DFT results

1. LiNCO (space group R-3, No. 148): r2SCAN meta-GGA hole conductivity effective mass (directional harmonic mean) 2.921 mₑ
2. C6Al2Cl10N2S4 (space group P-1, No. 2), at 1 GPa: DFT-LDA hole conductivity effective mass (directional harmonic mean) 2.623 mₑ
3. Zn2SnSiP4 (space group I-4, No. 82): DFT-LDA hole conductivity effective mass (directional harmonic mean) 0.226 mₑ, Voigt–Reuss–Hill shear modulus 48.53 GPa, Young's modulus (Voigt–Reuss–Hill average) 123.1 GPa, second-order elastic constant C11 132.9 GPa, second-order elastic constant C12 65.60 GPa
4. Al7As4Sb3 (space group R3, No. 146), [0001] axis strained uniaxially by +0.8%: r2SCAN meta-GGA hole conductivity effective mass (directional harmonic mean) 0.256 mₑ, strain-induced change in total energy 0.608 meV atom⁻¹, uniaxial normal stress (compression negative) 0.955 GPa
5. Sc2CuAgO4 (space group P-6m2, No. 187): DFT-LDA (remark: doubtful) hole conductivity effective mass (directional harmonic mean) 8.617 mₑ
6. Al5PSb4 (space group I-4), at 3 GPa: DFT (PBEsol) hole conductivity effective mass (directional harmonic mean) 0.234 mₑ
7. Li2SiSO6 (space group R3, No. 146): DFT (PBEsol) hole conductivity effective mass (directional harmonic mean) 3.333 mₑ, Voigt–Reuss–Hill shear modulus 67.59 GPa, Young's modulus (Voigt–Reuss–Hill average) 169.6 GPa, second-order elastic constant C11 393.1 GPa, second-order elastic constant C12 119.4 GPa
8. C6H8N2O2S (space group P21/c): r2SCAN+D3(BJ) (remark: doubtful) hole conductivity effective mass (directional harmonic mean) 4.297 mₑ
9. KLiMnCl6 (space group P312): HSE06 hybrid DFT (remark: doubtful) hole conductivity effective mass (directional harmonic mean) 5.885 mₑ
10. BaSiO3 (space group P212121, No. 19), biaxially strained by -3.6% in the (100) plane: r2SCAN meta-GGA hole conductivity effective mass (directional harmonic mean) 6.841 mₑ, mean in-plane normal stress in the tension-positive convention -4.456 GPa
11. CdPb4S5 (space group I4/mmm, No. 139), constrained to the CdPb4Se5 lattice: DFT-LDA hole conductivity effective mass (directional harmonic mean) 0.239 mₑ
12. CsKNa2Cd4P4 (space group I4mm, No. 107): r2SCAN meta-GGA (remark: doubtful) hole conductivity effective mass (directional harmonic mean) 0.566 mₑ